Simulation summary

zirconium mononitride (ZrN) (space group #225) (in biaxial tension in (110), equal strains in the plane, free along its normal) was studied in RPBE, where its mean in-plane Cauchy stress at a biaxial strain of 0.8% equals 3.53 GPa, its mean in-plane Cauchy stress at a biaxial strain of 2% equals 8.44 GPa, its mean in-plane Cauchy stress at a biaxial strain of 4% equals 16.0 GPa, its mean in-plane Cauchy stress at a biaxial strain of 6% equals 22.8 GPa and its mean in-plane Cauchy stress at a biaxial strain of 8% equals 28.4 GPa.